When the reaction AlH(EtCp)* → AlH* + (EtCp)* on Al-terminated NiAl(100) is calculated with optB88-vdW//rev-vdW-DF2 (remark: the same calculation in rev-vdW-DF2 missed its lab check; an adsorbate's ring lies on the surface, and has nearly left its metal; the barrier may be far too high, as the path may not begin at the reactant's lowest pose; no saddle, as the path falls straight to the products), the maximum energy along the proposed reaction path, relative to the adsorbed reactant is 0.61 eV.

We ran optB88-vdW//rev-vdW-DF2 on the elementary step Mo(acac)3* → Mo(acac)2* + acac* on Mo(110) with 1.1 acac nm⁻² preadsorbed (1.75 nm² cell, acac: acetylacetonate) (remark: the same calculation in rev-vdW-DF2 missed its lab check on clean surfaces' barriers; the layer rearranges into a higher form than its reference, and a lower one may exist; the barrier may be far too high, as the path may not begin at the reactant's lowest pose; close to its periodic image, so may depend on the cell's size; the search may have missed a lower arrangement of the layer; no saddle, and the path may rise further) and found that its maximum energy along the proposed reaction path, relative to the adsorbed reactant is 0.53 eV.

When the reaction Ru(tmm)(CO)* → Ru(CO)* + tmm* on Al/Ru-terminated RuAl(110) (tmm: trimethylenemethane) is calculated with RPBE//rev-vdW-DF2 (remark: no saddle, and the path may rise further), the maximum energy along the proposed reaction path, relative to the adsorbed reactant is 0.76 eV.